derived from AMSET without the carriers' screening of phonons (r2SCAN's bands fitted to HSE06's, with spin-orbit coupling), and from the phonons' Boltzmann equation (r2SCAN+rVV10) run on In₄S₃ (space group Pnnm) finished: peak figure of merit with holes at 600 K for the lattice scaled from 300 K = 0.51
the Bethe-Salpeter equation (on r2SCAN's bands) run on K2PtCl6-type rubidium hafnium chloride finished: binding energy of the lowest singlet exciton by the Bethe-Salpeter equation = 1.832 eV, height of the lowest singlet exciton above the lowest triplet = 218.1 meV, best-polarised oscillator strength of the first bright exciton = 2.14 per nm³, total oscillator strength of the first bright exciton = 2.14 per nm³, separation of the lowest singlet from the first that isn't dark = 378 meV, height of the first bright exciton above the lowest singlet = 378 meV
strained cells' levels (r2SCAN, without spin-orbit coupling) run on CuAu-type InGaAs₂ finished: electrons' deformation potential = 7.3 eV
DFT (r2SCAN) run on YbBr2 (space group Pbcn) finished: density = 5.64 g/cm³, energy above competing phases = 15 meV/atom, cohesive energy = 3.74 eV/atom